First-principles data

r2SCAN meta-GGA predicts that monoclinic Sc6AsP2S3 (C2/m, #12) has a heat of formation of -1.96 eV/atom.